Calculated properties

Crystal & Space group & Case & Theory & Remark & Result \\
\hline
SnMgSiGeN4 & Pm & 2 + 2 superlattice & r²SCAN & - & electron band mass 0.59 m_e \\
ordered Cd$_{0.5}$Hg$_{0.5}$Se & P3m1 & superlattice with a 3 + 3 repeat & optB88-vdW & - & V/N 29 A^3/atom \\
SnSSe & - & nanosheet, double layer, interlayer rotation 180°, Se at the S top site & r²SCAN+D3(BJ) & doubtful & electron affinity 5.7 eV \\
SnHfSrBaO$_6$ & R-3m & superlattice with a 2 + 2 repeat & r²SCAN & - & volumetric mass density 7.346 g/cc; nearest-neighbor distance averaged over all atoms 2.223 Å; a-axis lattice constant 5.825 Å; cell length c 28.53 Å; average distance from Hf to its 6 nearest neighbors 2.062 Å; average distance from Sn to its 6 nearest neighbors 2.056 Å \\
TiNbN$_2$ & P-3m1 & - & PBE & - & density of states within about 0.4 eV of the Fermi energy 0.620 states/eV per atom \\
ordered LiTa$_{0.5}$Nb$_{0.5}$O$_3$ & R3 & superlattice with a 1 + 1 repeat & PBEsol & - & calculated bandgap energy 3.6 eV \\
InSe & - & sheet, two layers, turned 180°, Se over In & PBEsol & - & calculated smallest valence-to-conduction band gap at the same k-point 1.097 eV \\
Sr2SeS & P4/mmm & 1 + 1 superlattice & GW (G0W0 from PBE) & - & calculated bandgap energy 3.8 eV \\